| crystal | case | theory | remark | result |
|---|---|---|---|---|
| free-standing (010) slab of monoclinic (P21/c) HfO2 with 6 cation layers | each surface carrying 2 added HCl per 26 Å² | one-shot HSE06 on r2SCAN+rVV10 orbitals and geometries | not checked against measurements; sensitive to the arrangement of H; the k-mesh can miss a band edge | ionisation energy I (mean of top and bottom faces) 8.51 eV; average electron affinity (EA) of the top and bottom surfaces 3.40 eV; theoretical Eg (counting any surface states) 5.12 eV |
| freestanding (001)-oriented tetragonal Hf0.5Zr0.5O2 (P42/nmc) thin film with a thickness of 3 cation layers | Miller indices referred to a 3.6 × 3.6 × 5.2 Å cell, alternating Hf and Zr planes, clean surface | r2SCAN+rVV10 | not checked against measurements; the k-mesh can miss a band edge | ionisation energy I (mean of top and bottom faces) 7.62 eV; average electron affinity (EA) of the top and bottom surfaces 3.48 eV; theoretical Eg (counting any surface states) 4.14 eV |
| freestanding (110)-oriented cubic Fm-3m ZrO2 thin film with a thickness of 5 cation layers | bare slab, symmetry preserved | r2SCAN+rVV10 | the same calculation in HSE06 missed its lab check; keeps its phase only while its symmetry is held; the k-mesh can miss a band edge | ionisation energy from the bulk band edge (mean of both faces) 5.62 eV |
| a free-standing (100) film of 6 cation layers cut from brookite (Pbca) TiO2 | indexed on a 9.2 × 5.4 × 5.1 Å cell, in-plane lattice relaxed, with areas as cut, bare | one-shot HSE06 on r2SCAN+rVV10 orbitals and geometries | not checked against measurements; the k-mesh can miss a band edge | ionisation energy I (mean of top and bottom faces) 8.83 eV |
| a free-standing (11-20) film of 6 cation layers cut from α (corundum, R-3c) Al2O3 | indexed on a 4.8 × 4.8 × 13.0 Å cell, in-plane lattice relaxed, with areas as cut, bare | r2SCAN+rVV10 | the same calculation in HSE06 missed its lab check; the k-mesh can miss a band edge | ionisation energy from the bulk band edge (mean of both faces) 8.85 eV |
| a free-standing (0001) film of 2 cation layers cut from wurtzite (P63mc) GaN | 2×2 cell, with 3 × (OH⁻ added on the positive face and H⁺ added on the negative face) per 35 Å² cell | HSE06 on r2SCAN+rVV10 geometries | not checked against measurements; sensitive to the arrangement of H; the k-mesh can miss a band edge | ionization potential E_vac − E_VBM at the positively polarized surface 7.35 eV; IE of the P⁻ face 4.92 eV; electron affinity (positive polarization face) 4.05 eV; electron affinity of the negative polar surface 1.63 eV; theoretical Eg (counting any surface states) 3.29 eV |